Calculated properties

Ca7 Ge1 in Cmcm, orthorhombic by PBE => density 1.94 g/cc, energy above the lowest-energy combination of other phases 54 meV/atom, E_coh 2.31 eV per atom, DOS(EF) 1.08 per eV per atom
cesium tetrachlorogallate in I4_1/a, tetragonal by optB86b-vdW => enthalpy of formation -1.69 eV per atom
F3 O3 P1 Sr2 in Cc, monoclinic by r2SCAN => cell volume per atom 13.9 Å3/atom
Cl1 Cr2 F5 in Pmn2_1, orthorhombic by a study of an altermagnet's splitting in HSE06 (with r2SCAN+U's k-mesh correction) => average altermagnetic spin splitting (HSE06) 0.014 eV
B1 Cr2 S4 in Fd-3m, cubic by PBE => enthalpy of formation -0.49 eV per atom
Bi1 Fe1 K1 La1 O6 in C2/m, monoclinic by r2SCAN+U => magnetization M 0.00 μB/atom
Ga1 Pt1 Sc1 in Pnma, orthorhombic by r2SCAN => cell volume per atom 17.3 Å3/atom
C3 N3 Pt1 Zn1 in C2/m, monoclinic by r2SCAN => calculated minimum direct band gap 1.67 eV
I1 Te1 Ti1 in P-3m1, trigonal by rev-vdW-DF2 (remark: the magnetic order is undecided) => max. atomic moment 0.73 Bohr magnetons, saturation magnetization 0.12 T, abs(P(EF)) 52 %, energy advantage of parallel spin alignment over the best alternative arrangement 4 meV per magnetic atom
ordered CsGe0.5Si0.5 in C2/c, monoclinic by r2SCAN => density 3.77 g/cc, energy above the lowest-energy combination of other phases 15 meV/atom, E_coh 2.71 eV per atom
Lu1 O2 Tl1 in R-3m, rhombohedral by r2SCAN+rVV10 => calculated Eg 1.80 eV
Ba2 Se4 Zr1 in I4/mmm, tetragonal by r2SCAN+rVV10 => density 5.18 g/cc, energy above the lowest-energy combination of other phases 47 meV/atom, E_coh 5.08 eV per atom